{"formula": "ScCuK₂Cl₆", "sg": "P2₁", "case": "non-spin-polarized", "xc": "r²SCAN+rVV10", "calculated minimum direct band gap [eV]": 2.30}